Q: What does r²SCAN give for decohesion at a (111) layer of indium atoms substituting for copper in cubic copper (Cu) (space group No. 225) (9.04 In atoms/nm² (1 per 2 primitive surface cells), charge-neutral supercell, cleaved between atomic layers 2.06 Å apart)?
A: The ideal work of separation (rigid, fully separated) is 1.782 J m⁻².

Task: estimate the r²SCAN result for decohesion at a (111) layer of nickel atoms substituting for rhodium in cubic rhodium (Rh) (space group No. 225) (4.0 Ni atoms/nm² (1 per 4 primitive surface cells), charge-neutral supercell, cleaved between atomic layers 2.19 Å apart) (remark: r2SCAN probably overstates the clean faces' magnetism).
Answer: unrelaxed separation energy at an opening displacement of 0.25 Å 0.429 J m⁻², unrelaxed separation energy at an opening displacement of 0.45 Å 1.063 J m⁻², unrelaxed separation energy at an opening displacement of 0.65 Å 1.719 J m⁻², unrelaxed separation energy at an opening displacement of 0.9 Å 2.440 J m⁻², unrelaxed separation energy at an opening displacement of 1.4 Å 3.446 J m⁻² and unrelaxed separation energy at an opening displacement of 2.2 Å 4.165 J m⁻²